Calculated properties

At the PBE0-D3(BJ)//ωB97X-D3(BJ) level, the gas-phase dissociative ionization e⁻ + ZnEt(OEt) → ZnEt⁺ + OEt + 2 e⁻ (remark: not checked against measurements; a structure keeps a stray imaginary mode) shows a thermochemical threshold at 0 K of 10.42 eV.

According to B2GP-PLYP-D3(BJ)//ωB97X-D3(BJ), the gas-phase dissociative ionization e⁻ + SiMe2Et → SiMeEt + CH3⁺ + 2 e⁻ (remark: not checked against measurements) has a thermochemical threshold at 0 K of 12.45 eV.

According to PBE0-D3(BJ)//ωB97X-D3(BJ), the gas-phase dissociative electron attachment e⁻ + MoMe6 → MoMe5⁻ + CH3 (remark: not checked against measurements) has a thermochemical threshold at 0 K of -0.23 eV.

According to CCSD(T)//ωB97X-D3(BJ), the gas-phase dissociative electron attachment e⁻ + MgClBr → MgBr⁻ + Cl (remark: not checked against measurements) has a thermochemical threshold at 0 K of 3.05 eV.

According to ωB97M-V//ωB97X-D3(BJ), e + W(CO)(PH₃) → CO + W(PH₃)+ + 2e (dissociative ionization, gas phase) (remark: not checked against measurements) has a thermochemical threshold at 0 K of 7.58 eV.

At the ωB97M-V//ωB97X-D3(BJ) level, the gas-phase ion-pair formation e⁻ + (SiMe2OMe)2O → CH3OSi(CH3)2OSi(CH3)2OCH2⁺ (rearranged) + H⁻ + e⁻ (parent molecule: 1,3-dimethoxytetramethyldisiloxane) (remark: not checked against measurements) shows a thermochemical threshold at 0 K of 8.97 eV.

At the ωB97M-V//ωB97X-D3(BJ) level, the gas-phase dissociative ionization e⁻ + NbO(OMe) → NbO + OCH3⁺ (rearranged) + 2 e⁻ (remark: not checked against measurements) shows a thermochemical threshold at 0 K of 11.34 eV.

According to ωB97M-V//ωB97X-D3(BJ), the gas-phase ion-pair formation e⁻ + TeMe(CF3) → TeMe⁺ + CF3⁻ + e⁻ (remark: not checked against measurements) has a thermochemical threshold at 0 K of 8.80 eV.

According to r2SCAN-D4//ωB97X-D3(BJ), the gas-phase dissociative ionization e⁻ + BMe2(OAc) → BMe(OAc)⁺ + CH3 + 2 e⁻ (remark: not checked against measurements) has a thermochemical threshold at 0 K of 9.80 eV.

According to B2GP-PLYP-D3(BJ)//ωB97X-D3(BJ), the gas-phase dissociative ionization e⁻ + CoMe(CO) → CoMe + CO⁺ + 2 e⁻ (remark: not checked against measurements; the double hybrid and the other functionals disagree; spin-contaminated; an electronic state is unsure) has a thermochemical threshold at 0 K of 16.29 eV.

At the ωB97M-V//ωB97X-D3(BJ) level, the gas-phase dissociative ionization e⁻ + GaMe(SiMe3) → Ga(SiMe3)⁺ + CH3 + 2 e⁻ (remark: not checked against measurements) shows a thermochemical threshold at 0 K of 8.27 eV.

According to B2GP-PLYP-D3(BJ)//ωB97X-D3(BJ), electron-attachment-induced OH loss from gas-phase ZrF₂(OH)₂ giving ZrF₂(OH)⁻ (remark: not checked against measurements) has a thermochemical threshold at 0 K of 4.76 eV.

According to B2GP-PLYP-D3(BJ)//ωB97X-D3(BJ), the gas-phase ion-pair formation e⁻ + CMe → C⁻ + CH3⁺ + e⁻ (remark: not checked against measurements) has a thermochemical threshold at 0 K of 12.20 eV.

According to B2GP-PLYP-D3(BJ)//ωB97X-D3(BJ), the gas-phase ion-pair formation e⁻ + MoHF3 → MoHF2⁺ + F⁻ + e⁻ (remark: not checked against measurements) has a thermochemical threshold at 0 K of 10.82 eV.

At the ωB97M-V//ωB97X-D3(BJ) level, e + GeCl(OH)₂ → Cl + Ge(OH)₂+ + 2e (dissociative ionization, gas phase) (remark: not checked against measurements) shows a thermochemical threshold at 0 K of 11.51 eV.

At the B2GP-PLYP-D3(BJ)//ωB97X-D3(BJ) level, the gas-phase dissociative ionization e⁻ + AlCl(NHtBu) → Al(NHtBu)⁺ + Cl + 2 e⁻ (remark: not checked against measurements) shows a thermochemical threshold at 0 K of 11.11 eV.

At the r2SCAN-D4//ωB97X-D3(BJ) level, e + SiF₂(NiPr₂) → F + SiF(NiPr₂)+ + 2e (dissociative ionization, gas phase) (remark: not checked against measurements) shows a thermochemical threshold at 0 K of 12.85 eV.

According to ωB97M-V//ωB97X-D3(BJ), the gas-phase dissociative ionization e⁻ + AlH(NEtMe2) → Al(NEtMe2)⁺ + H + 2 e⁻ (remark: not checked against measurements) has a thermochemical threshold at 0 K of 7.57 eV.

At the PBE0-D3(BJ)//ωB97X-D3(BJ) level, electron-impact ion-pair formation from gas-phase CrF₄ giving CrF₃⁺ and F⁻ (remark: not checked against measurements) shows a thermochemical threshold at 0 K of 11.86 eV.

At the B2GP-PLYP-D3(BJ)//ωB97X-D3(BJ) level, the gas-phase dissociative electron attachment e⁻ + GeCl3(OSiH3) → GeCl3 + SiH3O⁻ (remark: not checked against measurements) shows a thermochemical threshold at 0 K of 1.24 eV.

At the PBE0-D3(BJ)//ωB97X-D3(BJ) level, the gas-phase dissociative ionization e⁻ + Hdmpd → (CH3)2CCHCCH2⁺ + CH3 + 2 e⁻ (parent molecule: 2,4-dimethyl-1,3-pentadiene) shows a thermochemical threshold at 0 K of 10.15 eV.

At the ωB97M-V//ωB97X-D3(BJ) level, electron attachment to an isolated ZnF(NH₂) molecule with dissociation into neutral ZnF and the NH₂⁻ anion (remark: not checked against measurements) shows a thermochemical threshold at 0 K of 2.85 eV.

According to B2GP-PLYP-D3(BJ)//ωB97X-D3(BJ), e + NiCl₂(OH₂) → Cl + NiCl(OH₂)+ + 2e (dissociative ionization, gas phase) (remark: not checked against measurements) has a thermochemical threshold at 0 K of 11.37 eV.

At the r2SCAN-D4//ωB97X-D3(BJ) level, the gas-phase dissociative ionization e⁻ + SH(OiPr) → S(OiPr)⁺ + H + 2 e⁻ (remark: not checked against measurements) shows a thermochemical threshold at 0 K of 11.35 eV.